Calculated properties

[RPBE on rescaled r2SCAN geometries] Ta (Im-3m), free-standing 0.46 nm diameter [100] nanowire, 3 atoms per repeat (remark: functionals differ widely on its moments): density of states at the Fermi level = 1.35 states/(eV atom)
[LDA on PBEsol geometries] Al5W (P6322, #182), site-exchange disorder, LRO parameter 0.74, ordered = 1, random = 0: density of states at the Fermi level = 0.34 states/(eV atom), per-atom energy increase over the pristine crystal = 0.084 eV atom⁻¹
[PBEsol on rescaled r2SCAN geometries] Rh (Fm-3m, #225), freestanding (110) thin film (t = 0.27 nm), 2 monolayers: density of states at the Fermi level = 1.27 states/(eV atom)
[PBEsol on rescaled r2SCAN geometries] MoSi2 (I4/mmm, #139), freestanding (101) thin film (t = 2.96 nm), slab of 30 atomic layers cleaved to leave Si 0.99 Å above the underlying Mo plane on each face: density of states at the Fermi level = 0.235 states/(eV atom)